Task: estimate the r2SCAN meta-GGA result for Hf5Sn3C [P63/mcm].
Answer: density 11.96 g cm⁻³, decomposition energy ΔE$_{d}$ (compound minus competing phases) -2 meV atom⁻¹, atomisation energy per atom 6.08 eV/atom and DOS at E$_{F}$ 0.56 per eV per atom

Q: What does r2SCAN+U give for CuKMg$_{3}$O$_{12}$V$_{3}$ [C2/c]?
A: The density is 3.52 g cm⁻³.

Q: What does r2SCAN meta-GGA give for RuSi2 [Cmce]?
A: The density is 6.25 g cm⁻³, the decomposition energy ΔE$_{d}$ (compound minus competing phases) is -46 meV atom⁻¹ and the atomisation energy per atom is 5.77 eV/atom.

Task: estimate the r2SCAN meta-GGA result for Heusler InPd$_{2}$Sc.
Answer: density 8.84 g cm⁻³, decomposition energy ΔE$_{d}$ (compound minus competing phases) -50 meV atom⁻¹ and DOS at E$_{F}$ 0.48 per eV per atom

Task: estimate the r2SCAN meta-GGA result for TbOsB2 [Pnma].
Answer: density 12.32 g cm⁻³, decomposition energy ΔE$_{d}$ (compound minus competing phases) -8 meV atom⁻¹ and DOS at E$_{F}$ 0.38 per eV per atom

Task: estimate the r2SCAN+rVV10 result for Rb2Sn2S3 [I213].
Answer: density 3.41 g cm⁻³, decomposition energy ΔE$_{d}$ (compound minus competing phases) 60 meV atom⁻¹ and atomisation energy per atom 3.45 eV/atom

Q: What does r2SCAN+U give for Ni7(PO4)6 [P-1]?
A: The density is 4.14 g cm⁻³, the decomposition energy ΔE$_{d}$ (compound minus competing phases) is 86 meV atom⁻¹ and the DOS at E$_{F}$ is 0.26 per eV per atom.

Q: What does r2SCAN meta-GGA give for CaV4S8 [F-43m]?
A: The density is 3.23 g cm⁻³, the decomposition energy ΔE$_{d}$ (compound minus competing phases) is 132 meV atom⁻¹ and the atomisation energy per atom is 4.63 eV/atom.

Task: estimate the r2SCAN meta-GGA result for PbSc [P4/mmm].
Answer: density 8.59 g cm⁻³, decomposition energy ΔE$_{d}$ (compound minus competing phases) 97 meV atom⁻¹, atomisation energy per atom 3.85 eV/atom and DOS at E$_{F}$ 0.48 per eV per atom

Task: estimate the r2SCAN meta-GGA result for AlGeSc [Cmcm].
Answer: density 4.48 g cm⁻³, decomposition energy ΔE$_{d}$ (compound minus competing phases) -24 meV atom⁻¹, atomisation energy per atom 4.47 eV/atom and DOS at E$_{F}$ 0.31 per eV per atom

Task: estimate the r2SCAN+rVV10 result for AlCOY [P6$_{3}$mc].
Answer: density 4.49 g cm⁻³, decomposition energy ΔE$_{d}$ (compound minus competing phases) 19 meV atom⁻¹ and atomisation energy per atom 6.53 eV/atom

Task: estimate the r2SCAN meta-GGA result for C$_{4}$Nb$_{3}$Ti [Cmmm].
Answer: density 7.08 g cm⁻³, decomposition energy ΔE$_{d}$ (compound minus competing phases) 2 meV atom⁻¹, atomisation energy per atom 7.54 eV/atom and DOS at E$_{F}$ 0.36 per eV per atom

Task: estimate the r2SCAN meta-GGA result for AgLaNi [Cmcm].
Answer: density 7.96 g cm⁻³, decomposition energy ΔE$_{d}$ (compound minus competing phases) 20 meV atom⁻¹, atomisation energy per atom 4.08 eV/atom and DOS at E$_{F}$ 0.72 per eV per atom

Q: What does r2SCAN meta-GGA give for NbRu6Al5 [Immm]?
A: The density is 8.43 g cm⁻³, the decomposition energy ΔE$_{d}$ (compound minus competing phases) is -9 meV atom⁻¹, the atomisation energy per atom is 5.91 eV/atom and the DOS at E$_{F}$ is 0.65 per eV per atom.

Q: What does r2SCAN meta-GGA give for chalcopyrite cadmium germanium diphosphide?
A: The density is 4.56 g cm⁻³, the decomposition energy ΔE$_{d}$ (compound minus competing phases) is -18 meV atom⁻¹ and the atomisation energy per atom is 3.10 eV/atom.
As measured, CdGeP2 (I-42d) has a density of 4.48 g/cm³ (chalcopyrite).

Q: What does r2SCAN+rVV10 give for AlKTe$_{2}$ [I4/mcm]?
A: The density is 4.21 g cm⁻³, the decomposition energy ΔE$_{d}$ (compound minus competing phases) is -84 meV atom⁻¹ and the atomisation energy per atom is 3.37 eV/atom.